DFT results

cubic Sr2Ca6Ni [Fm-3m, no. 225]
functional: r²SCAN
density of electronic states at ε_F: 0.59 per eV per atom